Computed values

According to r2SCAN, the orthorhombic ScCoP(100) surface [Pnma] (Sc-terminated, with Co beneath) has an on-site magnetic moment μ of the outermost Co atoms of 1.26 μB.

According to r2SCAN, the (021) facet of orthorhombic CaNi2O3(O2) [Pmmn] (terminated by 2 O, with O beneath) has an on-site magnetic moment μ of the outermost Ni atoms of 1.60 μB.